Simulation summary

## monoclinic PtPd2NiSiGe3 (No. 6)
PBE results
remark: doubtful: it includes the strain energy of another functional's geometry
energy of mixing from PtPd2NiGe4 and PtPd2NiSi4 in the Pm structure: 4.649 meV/atom